DFT-r2SCAN run on RuAlSr4O8 (#65), at a temperature of 300 K finished: ω at 50% κph accumulation = 72 1/cm, ω at 90% κph accumulation = 245 1/cm